First-principles data

At the PBEsol on r²SCAN geometries level, V solute in tantalum hemicarbide (Ta2C) in No. 164 (element-rich limits at μi = μi(pure element) or where a vacancy formation energy reaches zero, other compounds neglected) (remark: the same calculation in r2SCAN missed its lab check) shows an equilibrium activation energy for diffusion by the Ta vacancy mechanism, relative to its most stable site (Ta-rich limit) of 8.84 eV and an equilibrium activation energy Q for diffusion via Ta vacancies in the C-rich limit, measured from its lowest-energy site of 7.84 eV. According to r2SCAN meta-GGA, K solute in tantalum nitride (TaN) in No. 189 (element-rich limits at μi = μi(pure element) or where a vacancy formation energy reaches zero, other compounds neglected) (remark: this method missed its lab check; may not be converged with the cell's size; this route is in doubt) has an equilibrium activation energy for diffusion by the Ta vacancy mechanism, relative to its most stable site (Ta-rich limit) of 6.99 eV and an equilibrium activation energy Q for diffusion via Ta vacancies in the N-rich limit, measured from its lowest-energy site of 4.30 eV. At the optB86b-vdW on r²SCAN geometries level, dissolved Sc in TaC in Fm-3m (rich limits set by the pure elements or spontaneous vacancies, ignoring other compounds) (remark: the same calculation in r2SCAN missed its lab check; this route is in doubt) shows an equilibrium activation energy for diffusion by the Ta vacancy mechanism, relative to its most stable site (Ta-rich limit) of 8.85 eV and an equilibrium activation energy Q for diffusion via Ta vacancies in the C-rich limit, measured from its lowest-energy site of 8.26 eV.